Simulation summary

## SiTe2 (I-42d), -0.8% uniaxial strain along [001]
LDA results
remark: doubtful: it relaxed to a cell whose proportions differ from the given one's by over 8%
E_strained − E_unstrained: -0.045 meV/atom
σ (uniaxial, tension positive): -0.017 GPa